Calculated properties

formula & space group & system & theory & mean outward shift of the defect site's first shell of neighbours [Å] & largest shift of a host atom [Å] \\
\hline
CoSn$_2$Ta$_6$ & P31m & neutral antisite tantalum on the tin sublattice, 27-atom supercell & DFT (r2SCAN) & -0.022 & 0.176 \\